Simulation summary

- CoSi (space group P213), O migration by the interstitial mechanism, under 1 bar of O2, as if the solution stayed dilute and no compound formed: PBEsol + harmonic transition-state theory on rescaled r2SCAN geometries and vibrations (remark: not checked against measurements) log₁₀ of the permeability Φ (atoms m⁻¹ s⁻¹) at 100 °C -11.4, log₁₀ of the permeability Φ (atoms m⁻¹ s⁻¹) at 400 °C 1.5, log₁₀ of the permeability Φ (atoms m⁻¹ s⁻¹) at 800 °C 7.5
- 3C-SiC (space group F-43m), point defect Hf_Si, charge-neutral: r2SCAN + T-matrix and Boltzmann transport (remark: this method missed its lab check) κ_L at 300 K with 1 × 10¹⁷ defects/cm³ 498 W m-1 K-1, phonon thermal conductivity at 300 K and a defect density of 1 × 10¹⁸ cm⁻³ 465 W m-1 K-1, κ_lat(300 K) at a defect concentration of 1×10¹⁹ cm⁻³ 361 W m-1 K-1, k_ph (300 K, defect conc. 1e20 cm⁻³) 170 W m-1 K-1
- the reaction AlCpI2* → AlI2* + (Cp)* on Al-terminated θ-CuAl2(001): harmonic transition-state theory on rev-vdW-DF2 (remark: this method missed its lab check on barriers; an adsorbate has partly split) log10 of the forward rate constant in s⁻¹ at 200 °C 6.5, log10 of the forward rate constant in s⁻¹ at 300 °C 7.2, log10 of the forward rate constant in s⁻¹ at 400 °C 7.7
- InGaZnO₄:Si (R3m) at a doping concentration of 7.7×10²⁰ cm⁻³ (6.25% of Ga replaced), Ga/Zn layer-ordered crystal, periodic neutral dopants, pristine r2SCAN cell, no SOC: TASK on r2SCAN geometries (remark: not checked against measurements) doping-induced valence band edge shift (aligned at the host cores) -0.042 eV, spectral weight retained by the valence band edge 96 %, Si contribution to the valence band maximum 0.0 %, change in CBM energy due to doping, with the host atom cores as reference -0.065 eV, Bloch character retained by the conduction band edge 100 %, projection of the CBM state onto Si 0.7 %
- Si-Ge bond breaking by HF₂⁻(aq) in SiGe modeled as a SiH₂(GeH₃)-GeH₃ cluster, associative pathway, 3 additional explicit waters, etchant concentration 1 mol/L: ωB97M-V/SMD//B3LYP-D4 (remark: this method missed its lab check; the change with temperature is unreliable; rough, as its top isn't a saddle; ωB97M-V's barriers for Ge and SiGe are far above those from measured etch rates) free energy of activation ΔG_act (80 °C, max. rise from reactants or any prior minimum) 84.4 kJ mol⁻¹, log10 of the reaction rate per bond in 1/s from the Eyring equation at 80 °C with 1 M etchant 0.4
- bare tungsten(110), HfCl4 adsorbed on a full inhibitor layer of 1-hexene (bound by BuCHCH2 → C6H11* + ½ H2; 3.4 per nm²), less one molecule per cell,, simulation cell cross-section 1.48 nm²: transition-state theory on rev-vdW-DF2//r2SCAN+rVV10 (remark: not checked against measurements; it binds more strongly between the inhibitors; rates may be too high at low temperature; with estimated vibrations) molecular desorption activation energy from the local Arrhenius slope at 250 °C 0.45 eV, log10 of the molecular desorption rate constant in s⁻¹ at 150 °C 11.1, log10 of the molecular desorption rate constant in s⁻¹ at 250 °C 12.2, log10 of the molecular desorption rate constant in s⁻¹ at 350 °C 12.8
- rhombohedral GeTe, point defect Crᵢ: HSE06 (remark: a lower state may be missing; a further charge may be stable; this method missed its lab check) lowest stable charge state q 0.00 e
- the reaction Mo(N(CH3)2)4* → Mo(CH3NCH2)(N(CH3)2)3* + H* on Mo(110) precovered with 3.4 C2H5 per nm², 1.75 nm² cell: harmonic transition-state theory on optB88-vdW//rev-vdW-DF2 (remark: the same calculation in rev-vdW-DF2 missed its lab check on clean surfaces' barriers; may be too fast, as any rise to the separated fragments isn't counted) log10 of the forward rate constant in s⁻¹ at 200 °C 8.2, log10 of the forward rate constant in s⁻¹ at 300 °C 9.1, log10 of the forward rate constant in s⁻¹ at 400 °C 9.6, decadic logarithm of the reactive sticking coefficient at 300 °C in the absence of blocking by the layer 0.0
- bare a-Al₂O₃ surface, Al atom (bonded to 2 C and Cl, and to O of the surface) of intact adsorbed AlMe2Cl, surface coverage 0.90 nm⁻²: PBEsol ΔSCF on r2SCAN+rVV10 geometries (remark: its lab check passed, but had no case like this; one small patch, and a learned potential made the glass; its calibration, in a metal, may not carry over; at best metastable, as a reacted form is lower) E_B(Al 2p3/2) (adsorbate-free surface E_vac = 0, calibrated to one experimental line) 79.01 eV
- the gas-phase reaction In(NMe2)3 → In(NMe2)2 + NMe2: a collision-limit estimate on CCSD(T)//PBE0-D3(BJ) (remark: not checked against measurements; the program warned about an electronic state) log10 of an upper bound on the high-pressure rate constant in s⁻¹ at 200 °C -5.9, log10 of an upper bound on the high-pressure rate constant in s⁻¹ at 300 °C -1.3, log10 of an upper bound on the high-pressure rate constant in s⁻¹ at 400 °C 1.9
- the reaction AlH(hfac)* → Al(hfac)* + H* on Ru(0001), hfac: hexafluoroacetylacetonate: harmonic transition-state theory on RPBE//rev-vdW-DF2 log10 of the forward rate constant in s⁻¹ at 200 °C 12.5, log10 of the forward rate constant in s⁻¹ at 300 °C 12.6, log10 of the forward rate constant in s⁻¹ at 400 °C 12.7, lg(k_rev/s⁻¹) at 300 °C, site-normalised, unit coverages 11.1
- ZnO (hexagonal, P63mc) with 2.78% Sc occupancy on the Zn site (1.2×10²¹ cm⁻³), neutral dopants on a regular lattice, r2SCAN cell of the dopant-free crystal, SOC off: TASK on r2SCAN geometries (remark: not checked against measurements) electron Fermi energy (E_F − E_c) with the donors replaced by host atoms and their electrons compensated by jellium 1.150 eV